Simulation summary

compound & space group & case & method & avg. mh* at the G0W0 level [m_e] \\
\hline
ZnSiSb2 & I-42d, No. 122 & start: r²SCAN, carriers: holes & G0W0@r2SCAN, with spin-orbit coupling where it matters, averaged at 300 K, over all directions & 0.29 \\
beta-cristobalite-type germanium(IV) oxide & I-42d, No. 122 & - & G0W0@r2SCAN, with spin-orbit coupling where it matters, averaged at 300 K, over all directions & 4.94 \\